Simulation summary

crystal	space group	case	method	electron effective mass [m_e]
trigonal Hf<sub>2</sub>SnSSe<sub>5</sub>	P3m1	under biaxial strain of -1% in the (0001) plane	MGGAC	0.47